DFT results

rhombohedral B4PAsSb2 (R3m, no. 160) by N12 (remark: without LO-TO splitting) → top zone-centre optical mode 756 cm⁻¹
AlS (Pnnm) by AM05 → theoretical bandgap energy 1.75 eV
cubic intermetallic Ru3Rh (Pm-3m, no. 221) by GGA-PBEsol → average volume per atom 13.4 Å³ per atom
monoclinic potassium scandium indium oxide (K2ScInO4) (P2/m, no. 10), constrained to the K2TlInO4 lattice by GGA-PBEsol → lowest zone-center optical phonon frequency (negative if imaginary) 89.92 cm⁻¹, mean clamped-ion dielectric constant 4.040, orientationally averaged refractive index in the long-wavelength limit 2.010
MnOsSi4 (P4/mmm) by optB86b-vdW → near-Fermi-level density of states (DOS, window half-width ≈ 0.2 eV) 0.404 states/eV per atom
orthorhombic barium calcium zinc antimonide (BaCaZnSb2) (Cmc21, no. 36) by DFT-LDA (remark: doubtful: it includes the strain energy of another functional's geometry) → formation energy per atom -0.87 eV per atom
Ti2ZrVGe2 (P-4m2), -1% biaxial strain in the (001) plane by GGA-PBEsol → theoretical bandgap energy 0.00 eV
trigonal cadmium mercury zinc sulfide (Cd5HgZn2S8) (P3m1, no. 156) by PET-OMAD-S (machine-learned potential) → elastic tensor component C44 16.25 GPa, Poisson's ratio (Hill) 0.365, longitudinal acoustic velocity (polycrystalline average) 4.133 km/s, transverse wave speed c_T in a polycrystalline solid 1.907 km/s, θ_D^el 223.6 K